Simulation summary

Compound; Symmetry; System; Theory; Result
chlorine-terminated Si(001)-2×1 surface; -; neutral Ge atom on Si's site, lateral cell area of 2.36 nm²; r²SCAN+rVV10; "mean distance from germanium in the sixth atomic layer to its bonded host neighbours 2.39 Å; mean length of the Ge atom's bonds to the host (in the ninth atomic layer) 2.39 Å"
ScPtZn; Cmcm; r2SCAN structure, axes a < c < b; LAK; "(ρ₀λ)_a, constant mean free path 9.84 ×10⁻¹⁶ Ω m²; ρλ along the b axis at constant λ 17.9 ×10⁻¹⁶ Ω m²; ρ₀λ product along c (constant mean free path approximation) 14.7 ×10⁻¹⁶ Ω m²; ρλ product (constant mean free path, from the direction-averaged conductivity) 13.3 ×10⁻¹⁶ Ω m²"